Simulation summary

Task: estimate the PBE result for MnS$_2$ (space group P$\bar{1}$) (remark: doubtful: the gap is so narrow that the bands may be inverted).
Answer: mean electron mass 4.12 electron masses

Task: estimate the HSE06@PBE result for CaFI (space group P6$_3$/mmc).
Answer: calculated band gap 4.8 eV

Q: What does PBEsol give for Na3BS3 (space group C2/c)?
A: The mean electron mass is 1.44 electron masses.

Q: What does PBE give for Si4GeC3 (space group P3m1)?
A: The density of states within about 0.4 eV of the Fermi level is 0.209 states/eV per atom.

Task: estimate the r²SCAN result for a (110)-oriented ordered InP$_{0.5}$As$_{0.5}$ surface (space group I$\bar{4}$2d) (12.9 Å thin film).
Answer: surface energy 0.6 J/m²

Q: What does PBEsol give for a neutral Si vacancy in wurtzite SiGe (space group P63mc) (36-atom cell, Ge-rich) (remark: doubtful: it includes the strain energy of another functional's geometry)?
A: The defect formation energy is 2.5 eV.

Q: What does EAM (force field) give for FeCu$_3$ (space group P4/mmm)?
A: The shear modulus (Hill average) is 40.87 GPa, the Young's modulus (Hill average) is 111.2 GPa, the elastic constant C11 is 223.1 GPa, the elastic constant C12 is 62.81 GPa, the elastic constant C13 is 119.1 GPa and the elastic constant C33 is 149.0 GPa.

Q: What does PBE give for N substituting for C (site 2 of 4) in Ta5Nb2C7 (space group C2/m) (14.3% N)?
A: The density of states within about 0.4 eV of the Fermi level is 0.331 states/eV per atom.

Q: What does PET-OMAD-S (machine-learned potential) give for NbSnS2Se2 (space group Pmm2) (remark: doubtful: it includes the strain energy of another functional's geometry)?
A: The energy of formation is -0.5 eV per atom.

Task: estimate the PBE result for a neutral C-on-N antisite (site 3 of 4) in Hf$_4$TiCN$_4$ (space group Cm) (30-atom cell, μ$_i$ = μ$_i$(pure element)).
Answer: defect formation energy 1.2 eV

Q: What does PBE give for a neutral missing Ga atom in InGaS$_3$ (space group R3c) (30-atom simulation cell)?
A: The mean outward shift of the defect site's first shell of neighbours is 0.054 Å and the largest shift of a host atom is 0.199 Å.

Task: estimate the PBE result for a neutral missing N atom in Li$_2$ZrN$_2$ (space group P$\bar{3}$m1) (45-atom simulation cell).
Answer: mean outward shift of the defect site's first shell of neighbours 0.097 Å and largest shift of a host atom 0.125 Å

Task: estimate the PBEsol result for MgTaReZn (space group F-43m).
Answer: density of states within about 0.4 eV of the Fermi level 0.555 states/eV per atom

Task: estimate the PBEsol result for the (11-20) surface of Ga2BSbAs2 (space group P3m1) (3.9 Å film).
Answer: calculated band gap 1.2 eV

Task: estimate the HSE06 result for the (10-10) surface of NiAs-type MgTe (space group P63/mmc) (10.9 Å film).
Answer: ionization potential 6.1 eV

Q: What does PBE give for a (010)-oriented Zr$_2$CoP surface (space group P2$_1$/m) (3.6 Å thin film)?
A: The surface energy is 1.9 J/m².